{"compound": "Pt₇Te", "space_group": "Fm3̄m", "method": "vdW-DF3-opt1", "bulk modulus [GPa]": 235}
{"compound": "CdBeSSe", "space_group": "P4̄m2", "method": "DFT (PBEsol)", "lowest optical phonon at the zone centre (negative if imaginary) [cm⁻¹]": 47.81, "mean electronic relative permittivity": 6.514, "long-wavelength refractive index (mean over directions)": 2.552, "birefringence (extraordinary less ordinary index)": 0.067}
{"compound": "Mn₂AuC", "space_group": "C2/m", "method": "r2SCAN meta-GGA", "density of states within about 0.4 eV of the Fermi level [states/eV per atom]": 0.382, "spin polarisation near the Fermi level [%]": -45.81, "largest spin moment on one atom [μB]": 2.833}
{"compound": "HfNb₂S₆", "space_group": "P3̄1m", "method": "TM", "calculated band gap [eV]": 0.00}
{"compound": "CuGaSSe", "space_group": "I212121", "method": "PET-MAD-S 1.6 (machine-learned potential)", "mean lattice thermal conductivity at 300 K [W/(m K)]": 5.412, "mean lattice thermal conductivity at 300 K with a single isotope of each element [W/(m K)]": 5.450}
{"compound": "Sc2SbBi", "space_group": "P63/mmc", "system": "+1% biaxial strain in the (0001) plane", "method": "HSE06 hybrid DFT", "density of states within about 0.2 eV of the Fermi level [states/eV per atom]": 0.142, "energy relative to the unstrained cell [meV/atom]": 1.844, "mean in-plane stress, positive in tension [GPa]": 1.067}
{"compound": "TaW₃", "space_group": "P4/mmm", "method": "AM05", "calculated band gap [eV]": 0.00}
{"compound": "La₂InGe", "space_group": "Amm2", "method": "HSE06 hybrid DFT", "density of states within about 0.2 eV of the Fermi level [states/eV per atom]": 0.802, "mean Fermi velocity [10⁵ m/s]": 2.799}
{"compound": "BaVZnF₆", "space_group": "P312", "method": "DFT (PBEsol)", "formation energy [eV/atom]": -2.86}
{"compound": "Ta₃Mo₂", "space_group": "R3̄m", "method": "HSE06 hybrid DFT", "elastic constant C33 [GPa]": 314.9, "elastic constant C44 [GPa]": 125.1, "Poisson's ratio (Hill average)": 0.338, "longitudinal speed of sound in a polycrystal [km/s]": 4.920, "transverse speed of sound in a polycrystal [km/s]": 2.434, "elastic Debye temperature [K]": 317.2}
{"compound": "CaScLiS₃", "space_group": "C2/m", "method": "r2SCAN+rVV10", "formation energy [eV/atom]": -2.20}
{"compound": "La₂CrMoO₈", "space_group": "C2", "method": "DFT (PBEsol)", "mean distance from Mo to its 4 nearest neighbours [Å]": 1.803, "mean distance from Cr to its 4 nearest neighbours [Å]": 1.768}
{"compound": "IrCu₅", "space_group": "R32", "method": "HSE06 hybrid DFT", "calculated band gap [eV]": 0.00}
{"compound": "Mg₂PtPd", "space_group": "Cmmm", "method": "TM", "density of states within about 0.2 eV of the Fermi level [states/eV per atom]": 0.221, "mean Fermi velocity [10⁵ m/s]": 10.22}
{"compound": "Zn₅S₃SeTe", "space_group": "Imm2", "method": "r2SCAN meta-GGA", "lowest optical phonon at the zone centre (negative if imaginary) [cm⁻¹]": 50.31, "mean electronic relative permittivity": 6.163, "long-wavelength refractive index (mean over directions)": 2.482}
{"compound": "Y₄Pt₃Pd", "space_group": "P4/mmm", "method": "r2SCAN meta-GGA", "formation energy [eV/atom]": -1.21}